Computed values

r2SCAN run on tetragonal ordered Mg0.25Hg0.75S (P-4m2, tetragonal) finished: crystallographic density Dx = 6.229 g/cm³, mean nearest-neighbour (NN) spacing = 2.524 angstrom, a = 4.157 angstrom, unit-cell edge length c = 11.64 angstrom, average Hg-site bond length (4 nearest neighbors) = 2.565 angstrom
PBEsol run on cubic Be3RuTi4 (Im-3m, cubic) finished: crystallographic density Dx = 5.100 g/cm³, mean nearest-neighbour (NN) spacing = 2.566 angstrom, a = 5.926 angstrom, mean bond length at the Be site for 8-fold coordination = 2.566 angstrom, mean bond length at the Ru site for 8-fold coordination = 2.566 angstrom
r2SCAN run on tetragonal AgFeSb (P4/nmm, tetragonal) finished: crystallographic density Dx = 8.466 g/cm³, mean nearest-neighbour (NN) spacing = 2.781 angstrom, a = 4.098 angstrom, unit-cell edge length c = 6.667 angstrom, average Ag-site bond length (9 nearest neighbors) = 2.863 angstrom
r2SCAN run on monoclinic WHfSi2 (P21/m, monoclinic) finished: crystallographic density Dx = 11.21 g/cm³, mean nearest-neighbour (NN) spacing = 2.558 angstrom, a = 4.981 angstrom, lattice parameter b = 4.090 angstrom, unit-cell edge length c = 6.097 angstrom, interaxial angle β in the conventional cell = 93.42 °
HSE06+D3 run on rhombohedral P2O3 (R3m, rhombohedral) finished: crystallographic density Dx = 2.129 g/cm³, mean nearest-neighbour (NN) spacing = 1.631 angstrom, a = 4.897 angstrom, average P-site bond length (3 nearest neighbors) = 1.631 angstrom; vs experiment: P2O3 (P21/m): density 2130 kg/m³ (298 K)
r2SCAN run on Ti2TaC3 (Immm) finished: crystallographic density Dx = 8.257 g/cm³, mean nearest-neighbour (NN) spacing = 2.177 angstrom, a = 3.097 angstrom, lattice parameter b = 4.376 angstrom, unit-cell edge length c = 9.280 angstrom, average Ta-site bond length (6 nearest neighbors) = 2.195 angstrom
HSE06 run on orthorhombic ordered CsK0.5Rb0.5Se0.25S0.75 (Fmm2, orthorhombic) finished: crystallographic density Dx = 3.109 g/cm³, mean nearest-neighbour (NN) spacing = 3.437 angstrom, a = 11.29 angstrom, lattice parameter b = 11.32 angstrom, unit-cell edge length c = 15.98 angstrom, mean bond length at the S site for 8-fold coordination = 3.445 angstrom
r2SCAN run on Ti4CuAg (Cmmm) finished: crystallographic density Dx = 6.206 g/cm³, mean nearest-neighbour (NN) spacing = 2.797 angstrom, a = 4.150 angstrom, lattice parameter b = 11.28 angstrom, unit-cell edge length c = 4.150 angstrom, average Cu-site bond length (12 nearest neighbors) = 2.846 angstrom